First-principles data

[r2SCAN] amorphous InGaZnO4, O atom (bonded to 2 Ga and 1 Zn; 2.67 Å from the defect) at an O vacancy holding one H (charge -1; as H on metal; the missing O was bonded to 1 Ga and 2 Zn; nearest metals Zn at 1.9 Å, Ga at 2.0 Å, Zn at 2.1 Å, Ga at 2.6 Å and Zn at 2.9 Å) (remark: such values missed their lab check; a learned potential made the glass; metals trap two of the electrons, and in HSE06 such forms are almost never as stable as charge +1; includes a lasting rearrangement of the glass): ¹⁷O quadrupolar coupling constant C_Q = 4.51 MHz, η (EFG) = 0.63
[r2SCAN] amorphous In-Ga-Zn oxide (In:Ga:Zn = 5:1:3), O atom (bonded to 3 In and 1 Ga; 3.04 Å from the defect) at interstitial H (charge -1; as a hydroxyl; nearest metals Zn at 2.4 Å, In at 2.6 Å, In at 2.7 Å, In at 2.7 Å and In at 2.8 Å) (remark: such values missed their lab check; a learned potential made the glass; it may ionize in a larger cell; metals trap two of the electrons, and in HSE06 such forms are almost never as stable as charge +1; the sign means little, as η is near 1): ¹⁷O quadrupolar coupling constant C_Q = -1.62 MHz, η (EFG) = 0.94
[HSE06 on r2SCAN geometries] amorphous indium gallium oxide with an atomic In:Ga ratio of 1:1, O atom (bonded to 3 In and 1 Ga at 1.88 to 2.47 Å), undefected host, quenched structure no. 3 (remark: such values missed their lab check; a learned potential made the glass): ¹⁷O quadrupolar coupling constant C_Q = 4.10 MHz
[LAK on r2SCAN geometries] amorphous In-Ga-Zn oxide (In:Ga:Zn = 1:4:1), O atom (bonded to 2 Ga and 1 Zn; 3.23 Å from the defect) at an O vacancy holding one H (charge +1; as H on metal; the missing O was bonded to 1 In and 2 Ga; nearest metals Ga at 1.7 Å, Ga at 1.9 Å, In at 2.2 Å, Ga at 3.4 Å and In at 3.4 Å) (remark: such values missed their lab check; a learned potential made the glass): ¹⁷O quadrupolar coupling constant C_Q = 5.24 MHz
[r2SCAN with semicore states] amorphous multicomponent oxide with In, Ga and Zn cations in a mole ratio of 4:2:3, O atom (bonded to 2 In, 1 Ga and 1 Zn at 1.96 to 2.14 Å), undefected host, quenched structure no. 6 (remark: such values missed their lab check; a learned potential made the glass): ¹⁷O quadrupolar coupling constant C_Q = 1.83 MHz
[HSE06 on r2SCAN geometries] amorphous In-Zn oxide (In:Zn = 1:3), O atom (bonded to 2 In and 2 Zn; 2.85 Å from the defect) at an O vacancy (charge +2; the missing O was bonded to 1 In and 3 Zn; nearest metals In at 2.1 Å, Zn at 2.3 Å, Zn at 2.7 Å, Zn at 3.1 Å and Zn at 3.2 Å) (remark: such values missed their lab check; a learned potential made the glass): ¹⁷O quadrupolar coupling constant C_Q = -3.44 MHz
[r2SCAN] amorphous gallium zinc oxide with an atomic Ga:Zn ratio of 1:1, O atom (bonded to 1 Ga and 3 Zn; 3.23 Å from the defect) at an O vacancy holding one H (charge +1; as H on metal; the missing O was bonded to 2 Ga and 1 Zn; nearest metals Zn at 1.9 Å, Ga at 2.1 Å, Ga at 2.2 Å, Ga at 3.2 Å and Zn at 3.2 Å) (remark: such values missed their lab check; a learned potential made the glass): ¹⁷O quadrupolar coupling constant C_Q = 3.24 MHz, η (EFG) = 0.79
[HSE06 on r2SCAN geometries] amorphous multicomponent oxide with In, Ga and Zn cations in a mole ratio of 4:1:1, O atom (neighbours In at 2.10 Å (which has 6 O), In at 2.11 Å (5 O), Zn at 2.14 Å (4 O), In at 2.18 Å (4 O); 2.7 Å from the defect) at an O vacancy (charge 0; the missing O was bonded to 3 In and 1 Zn; nearest metals Zn at 1.9 Å, In at 2.0 Å, In at 2.1 Å, In at 2.3 Å and In at 3.7 Å) (remark: such values missed their lab check; a learned potential made the glass; it may ionize in a larger cell): ¹⁷O quadrupolar coupling constant C_Q = 4.26 MHz, η (EFG) = 0.79
[HSE06 on r2SCAN geometries] amorphous In-Ga-Zn oxide (In:Ga:Zn = 3:1:2), O atom (bonded to 1 In, 1 Ga and 1 Zn at 1.85 to 2.19 Å), defect-free, quenched sample 1 (remark: such values missed their lab check; a learned potential made the glass; the sign means little, as η is near 1): ¹⁷O quadrupolar coupling constant C_Q = 5.02 MHz
[LAK on r2SCAN geometries] amorphous multicomponent oxide with In, Ga and Zn cations in a mole ratio of 2:1:1, O atom (bonded to 1 In, 1 Ga and 1 Zn at 1.84 to 2.07 Å), undefected host, quenched structure no. 1 (remark: such values missed their lab check; a learned potential made the glass): ¹⁷O quadrupolar coupling constant C_Q = 4.54 MHz
[LAK on r2SCAN geometries] amorphous multicomponent oxide with In, Ga and Zn cations in a mole ratio of 1:3:6, O atom (bonded to 1 Ga and 3 Zn at 1.88 to 2.16 Å), undefected host, quenched structure no. 2 (remark: such values missed their lab check; a learned potential made the glass; the sign means little, as η is near 1): ¹⁷O quadrupolar coupling constant C_Q = -2.06 MHz
[HSE06 on r2SCAN geometries] amorphous In-Ga oxide (In:Ga = 3:1), O atom (bonded to 3 In at 2.04 to 2.21 Å), defect-free, quenched sample 1 (remark: such values missed their lab check; a learned potential made the glass): ¹⁷O quadrupolar coupling constant C_Q = -1.97 MHz